First-principles data

* gaseous In(OCH3)3: RPBE//r2SCAN+rVV10 (remark: only r2SCAN+rVV10 has a lab check's verdict) dimer formation energy from two monomers per dimer, negative if bound -1.35 eV
* gaseous Al(OCH3)3: rev-vdW-DF2//r2SCAN+rVV10 (remark: only r2SCAN+rVV10 has a lab check's verdict) dimer formation energy from two monomers per dimer, negative if bound -2.58 eV